Simulation summary

## O vacancy near the interface of orthorhombic Hf<sub>0.5</sub>Zr<sub>0.5</sub>O<sub>2</sub>(100) on amorphous SiO<sub>2</sub>, mixed Hf/Si coordination (1 Hf, 1 Si), 0.6 Å inside a-SiO<sub>2</sub> from interface 1
TASK results
remark: one site in one model; includes a wider rearrangement of the stack; not converged with the cell's size; the same calculation in HSE06 missed its lab check
ε(+2/0) − E<sub>VBM</sub> (orthorhombic Hf<sub>0.5</sub>Zr<sub>0.5</sub>O<sub>2</sub>): 3.93 eV